- rhombohedral ordered MgS0.6Se0.4 (R3m): PBEsol+D3 hole mass (harmonic mean over directions) 0.713 m_e
- MgInAlO4 (R3m), +2% uniaxial strain along [1-100]: PBEsol lattice constant a 3.328 Å, lattice constant c 25.03 Å, density 4.843 g/cm³, mean distance to the nearest neighbour 1.943 Å, shortest distance from O to its first shell of neighbours 1.852 Å, longest distance from O to its first shell of neighbours 2.199 Å